A-lanthanum oxide, point defect Cr_La, charge 0, spin 3/2, about Cs symmetry, nucleus: La with 7 O at 2.34 to 2.74 Å, 3.38 Å from the atom with the most spin, mean of 3 alike / HSE06 (remark: hardly checked against measurements for such a metal; the isotropic part lacks core polarization) / isotropic part of the ¹³⁹La hyperfine tensor: 10.0 MHz / axial component T of the ¹³⁹La A-tensor (A∥ = a_iso + 2T): 0.62 MHz